At the DFT (r2SCAN) level, monoclinic BiAsO (P21/m) shows a theoretical band gap of 0.00 eV.
According to hybrid DFT (HSE06), tetragonal copper mercury gallium telluride CuHg2GaTe4 (I-42m) has a volume of 31.3 Å^3/atom.
At the DFT (r2SCAN) level, trigonal Al2Ti2SnSi2O13 (P312) shows a maximum thickness-mode coupling k_t² for longitudinal bulk acoustic waves of 0.0 %, a largest d_33 over all crystal orientations of 0.1 pC/N, a largest e_33 over all crystal orientations of 0.04 C/m², a largest thin-film transverse piezoelectric coefficient e31,f of 0.19 C/m², a g_33,max of 0.7 mV m/N and a max. harvester FoM e31,f²/ε of 0.3 GPa.
At the DFT (r2SCAN) level, triclinic Ga2Al3SeI8Br (P1) shows a net spin moment of 0.00 Bohr magnetons per atom.